Calculated properties

KCrF3 (space group C2/m) was studied in r2SCAN+U, where its magnetization M equals 0.0 Bohr magnetons per atom. Within HSE06 hybrid DFT, monoclinic Ba(N₃)Cl (space group P2₁/m) is found to have a calculated band gap E_g of 5.4 eV. Within r2SCAN meta-GGA, half-Heusler LiGaSn is found to have a heat of formation of -0.2 eV/atom. trigonal K₃La₃Te₂S₄ (space group P3̄m1) was studied in HSE06 hybrid DFT, where its calculated band gap E_g equals 2.1 eV. Within r2SCAN+D4, orthorhombic C₃H₃S₂I (space group Cmcm) is found to have a crystallographic density D_x of 2.29 g/cc and an energy relative to competing phases of 165 meV/atom. cubic UNi (space group Fd3̄m) was studied in r2SCAN meta-GGA, where its shear modulus equals 91.1 GPa and its Young's modulus (Y) equals 234 GPa. tetragonal Cs₂SbBrCl₄ (space group I4mm) was studied in G0W0 from r2SCAN, where its calculated E_g,dir − E_g (G0W0, no excitonic effects) equals 0.30 eV. hexagonal Ir₂HfGe (space group P6₃/mmc) was studied in DFT (PBE), where its crystallographic density D_x equals 15.63 g/cc, its energy relative to competing phases equals 78 meV/atom, its E_coh equals 6.87 eV/atom and its Fermi-level density of states equals 0.61 per eV per atom.